Relaxed structures from a DFT study of Li on In's site in InAlP2 (P-4m2)

They can include metastable forms and reference structures, such as a clean host or a free molecule. Learned potentials proposed many of the starting structures, and made any amorphous part.

A periodic cell (Al12In11LiP24, net moment 2 μB), relaxed in DD-RSH-CAM:
48
Lattice="-4.0164 -8.0328 -5.6938 4.0164 -8.0328 5.6938 -8.0328 4.0164 5.6938" pbc="T T T"
Al -2.012 -10.038 -2.821
Al -6.028 -6.016 -2.821
Al -2.021 -6.021 -2.821
P -1.985 -12.071 -1.553
P -6.035 -8.023 -1.537
P -2.001 -8.031 -1.534
P -6.093 -4.009 -1.522
P -2.029 -4 -1.538
In -3.992 -12.057 0.002
In -4.018 -8.029 0.008
In 0.006 -8.038 0.009
Li -12.037 -4.006 0.008
In -8.172 -4.013 -0.007
In -4.049 -4.007 0.013
In -0.008 -3.911 0.001
P 0.007 -10.087 1.549
P 0.017 -5.984 1.541
P -8.062 -2.006 1.547
P -0.007 -14.144 1.608
P -3.998 -10.044 1.552
P -8.056 -6.018 1.553
P -4.016 -6.022 1.565
P -4.015 -1.998 1.562
P -0.004 -1.918 1.609
Al -6.029 -10.061 2.817
Al -6.036 -6.023 2.841
Al -1.988 -6.017 2.843
Al -6.045 -2.003 2.833
Al -1.998 -10.054 2.855
Al -2.008 -1.998 2.871
P -6.16 -12.061 4.074
P -6.014 -8.05 4.111
P -1.936 -8.034 4.129
P 2.124 -8.04 4.075
P -6.033 -4.013 4.128
P -1.992 -4.021 4.145
P -6.053 0.013 4.116
In -8.006 -8.138 5.69
In -3.984 -8.054 5.655
In 0.125 -8.039 5.682
In -4.017 -4.019 5.676
In -4.045 0.021 5.676
P -4.016 -6.048 7.198
P 0.018 -6.037 7.24
P -4.008 -1.994 7.204
Al -5.999 -6.038 8.518
Al -2.021 -6.022 8.499
Al -5.99 -2.011 8.514

A periodic cell (Al12In11LiP24, charge -1, net moment 1 μB), relaxed in DD-RSH-CAM:
48
Lattice="-4.0164 -8.0328 -5.6938 4.0164 -8.0328 5.6938 -8.0328 4.0164 5.6938" pbc="T T T"
Al -2.007 -10.039 -2.832
Al -6.018 -6.025 -2.845
Al -2.01 -6.017 -2.838
P -1.997 -12.081 -1.571
P -2.011 -3.984 -1.563
P -6.042 -8.026 -1.538
P -1.997 -8.026 -1.543
P -6.034 -4.014 -1.545
In -8.122 -4.01 -0.062
In -3.993 -12.068 0.003
In -4.016 -8.03 0
In 0.006 -8.033 0.013
In -4.018 -4.001 0.001
P 0.001 -10.092 1.528
P -4.012 -10.042 1.538
P -8.043 -6.001 1.547
P 0.001 -5.971 1.531
P -8.039 -2.019 1.544
P -4.019 -1.985 1.548
P 0.005 -14.172 1.591
P -4.023 -6.019 1.556
P -0.001 -1.905 1.603
Al -2.005 -10.053 2.835
Al 2.003 -9.986 2.85
Al -6.04 -6.032 2.847
Al -2.003 -6.026 2.841
Al -6.033 -1.995 2.838
Al -6.014 -10.109 2.858
Al 2.004 -6.087 2.854
Al -2.012 -1.998 2.859
P -6.025 -8.059 4.119
P -1.998 -8.041 4.127
P -6.027 -4.013 4.132
P -2.002 -4.022 4.143
P -6.03 0.027 4.121
P -6.135 -12.057 4.157
P 2.116 -8.039 4.154
In 0.085 -8.036 5.623
In -8.027 -8.151 5.687
In -4.013 -8.036 5.685
In -4.016 -4.019 5.7
In -4.039 0.004 5.708
In -8.036 0.116 5.683
P 0.015 -6.057 7.228
P -4.013 -6.032 7.241
P -4.016 -2.008 7.247
Al -1.989 -5.965 8.538
Li -4.014 -4.015 11.315

A periodic cell (Al12In11LiP24, charge -2), relaxed in DD-RSH-CAM:
48
Lattice="-4.0164 -8.0328 -5.6938 4.0164 -8.0328 5.6938 -8.0328 4.0164 5.6938" pbc="T T T"
Li -4.008 -8.033 -5.683
Al -2.07 -10.067 -2.865
Al -5.961 -6.005 -2.875
Al -2.07 -5.996 -2.867
P -1.978 -12.077 -1.56
P -6.031 -8.028 -1.567
P -2.003 -8.03 -1.579
P -1.986 -3.992 -1.553
P -6.042 -4.008 -1.539
In -8.13 -4.011 -0.059
In -3.988 -12.072 -0.003
In -4.011 -8.031 -0.02
In -0.017 -8.034 0.004
In -4.008 -3.995 -0.011
In 0.004 -12.144 0.05
In -0.002 -3.919 0.052
P 0.004 -14.172 1.519
P 0.002 -10.06 1.535
P -4.011 -10.038 1.54
P -8.057 -6.008 1.549
P -0.003 -6.006 1.532
P 0 -1.892 1.524
P -4.022 -6.02 1.55
P -8.052 -2.021 1.554
P -4.005 -1.99 1.557
Al -1.998 -10.044 2.841
Al -6.045 -6.035 2.84
Al -1.999 -6.033 2.844
Al -6.03 -1.993 2.834
Al -1.948 -2.018 2.822
Al -6.018 -10.106 2.865
Al 1.997 -9.982 2.872
Al 1.994 -6.089 2.87
P -6.039 -8.051 4.126
P -1.998 -8.037 4.147
P -6.033 -4.014 4.13
P -2.009 -4.026 4.146
P -6.044 0.017 4.13
P -6.15 -12.055 4.162
P 2.141 -8.036 4.168
In 0.104 -8.035 5.633
In -4.023 -8.039 5.691
In -4.019 -4.022 5.704
In -4.025 0.006 5.687
P 0.024 -6.053 7.241
P -4.021 -2.002 7.246
P -4.016 -6.034 7.252
Al -1.986 -5.969 8.551

A periodic cell (Al12In11LiP24, charge -1, net moment 1 μB), relaxed in DD-RSH-CAM:
48
Lattice="-4.0164 -8.0328 -5.6938 4.0164 -8.0328 5.6938 -8.0328 4.0164 5.6938" pbc="T T T"
Li -3.968 -8.027 -5.587
Al -2.069 -10.048 -2.864
Al -2.076 -6.009 -2.862
Al -5.968 -6.003 -2.849
P -6.023 -8.028 -1.559
P -2.004 -8.03 -1.563
P -1.971 -12.048 -1.545
P -6.085 -4.009 -1.522
P -2.005 -4.018 -1.53
In -3.989 -12.059 0.001
In 0.026 -12.13 0.045
In -4.01 -8.03 -0.008
In -0.007 -8.037 0
In -8.182 -4.011 -0.037
In -4.039 -4.008 0
In 0 -3.934 0.051
P -0.013 -14.141 1.532
P 0.007 -10.054 1.548
P -8.067 -6.012 1.545
P 0.019 -6.02 1.55
P -0.014 -1.92 1.532
P -3.997 -10.037 1.553
P -4.01 -6.024 1.563
P -8.069 -2.016 1.551
P -4.004 -2.019 1.581
Al -6.018 -10.081 2.847
Al -6.043 -6.028 2.831
Al -6.046 -2 2.835
Al -1.95 -2.02 2.845
Al -1.991 -10.054 2.857
Al -1.983 -6.022 2.854
P 2.021 -8.036 4.048
P -6.209 -12.051 4.12
P -6.024 -8.043 4.117
P -1.95 -8.036 4.147
P -6.035 -4.016 4.124
P -6.055 0.01 4.126
P -2.003 -4.025 4.156
In -4.003 -8.056 5.671
In 0.089 -8.038 5.734
In -4.026 -4.021 5.687
In -4.027 0.024 5.665
P -4.005 -6.044 7.218
P -3.996 -1.99 7.211
P 0.024 -6.022 7.265
Al -6.003 -6.063 8.519
Al -2.009 -5.993 8.542
Al -5.985 -1.976 8.518

A periodic cell (Al12In11LiP24), relaxed in DD-RSH-CAM:
48
Lattice="-4.0164 -8.0328 -5.6938 4.0164 -8.0328 5.6938 -8.0328 4.0164 5.6938" pbc="T T T"
P -4.008 -6.785 -4.028
Al -2.024 -9.882 -2.778
Al -6.016 -6.152 -2.807
P -2.075 -12.04 -1.634
P -5.976 -4.077 -1.59
P -2.086 -4.033 -1.635
P -6.131 -8.009 -1.369
P -1.925 -8.006 -1.368
In -8.056 -4.033 -0.08
In -4.004 -12.062 0.022
In -4.025 -4.002 0.033
In -8.132 -8.008 0.141
In -4.026 -8.01 0.052
P 0.003 -10.196 1.527
P -3.994 -10.042 1.544
P -0.015 -5.882 1.542
P -8.028 -2.047 1.542
P -8.074 -5.951 1.61
P -4.043 -6.003 1.597
P -4.008 -1.974 1.568
P -0.018 -1.23 1.679
Al -5.991 -10.124 2.838
Al -2 -10.083 2.84
Al 1.986 -6.067 2.828
Al -6.058 -6.017 2.883
Al -2.019 -5.994 2.855
Al -10.015 -2.143 2.874
Al -6.032 -1.999 2.85
Al -2.023 -1.853 2.91
P 1.985 -8.061 4.038
P -6.038 -12.074 4.107
P -5.996 -8.092 4.117
P -2.006 -8.044 4.103
P -1.957 -3.951 4.1
P -6.002 0.056 4.122
P -6.013 -4.001 4.164
In -8.065 -8.128 5.546
In -8.079 0.058 5.535
In 0.05 -8.057 5.618
In -3.992 -8.052 5.696
In -3.97 -3.998 5.677
In -7.945 -4.018 5.809
P 0.057 -6.079 7.207
P -3.979 -6.027 7.211
P -4.02 -2.031 7.277
Al -6.013 -6.015 8.483
Al -1.949 -5.967 8.497
Li -4.046 -4.029 10.914

A periodic cell (Al12In11LiP24, charge +1, net moment 1 μB), relaxed in DD-RSH-CAM with forces of up to 0.15 eV/Å left:
48
Lattice="-4.0164 -8.0328 -5.6938 4.0164 -8.0328 5.6938 -8.0328 4.0164 5.6938" pbc="T T T"
P -4.038 -9.186 -4.014
P -4.02 -6.84 -4.01
Al -2.077 -9.856 -2.777
Al -6.014 -6.158 -2.798
Al -2.032 -6.18 -2.816
P -2.107 -12.015 -1.639
P -6.002 -4.074 -1.585
P -2.12 -4.054 -1.65
P -6.143 -8.013 -1.368
P -1.927 -8.009 -1.344
In -4.041 -8.008 0.046
In -7.995 -4.035 0.035
In -4.035 -4.006 0.042
In -8.134 -7.998 0.139
In 0.085 -8.043 0.127
P -0.009 -10.162 1.573
P -4.011 -10.05 1.553
P -8.096 -5.977 1.643
P -4.047 -6.007 1.594
P -0.021 -5.932 1.58
P -8.047 -2.024 1.573
P -4.001 -1.978 1.561
Al -6.041 -10.01 2.788
Al 1.994 -6.061 2.849
Al -6.016 -2.02 2.839
Al -2.028 -10.067 2.864
Al -6.049 -5.999 2.877
Al -2.04 -5.997 2.869
Al -2.009 -1.845 2.894
P -5.812 -12.07 3.948
P -5.993 -8.054 4.134
P 2.058 -8.055 4.06
P -1.984 -8.04 4.122
P -1.957 -3.944 4.086
P -6.003 0.019 4.125
P -6.019 -4.003 4.172
In -8.089 -7.945 5.489
In -8.104 -0.166 5.456
In 0.089 -8.064 5.619
In -3.977 -8.062 5.699
In -3.961 -3.994 5.651
In -0.011 -4.032 5.715
P 0.053 -6.075 7.213
P -4.007 -6.024 7.193
P -4.047 -2.03 7.26
Al -1.99 -6.076 8.438
Al -6.005 -6.012 8.506
Li -3.946 -4.014 10.948
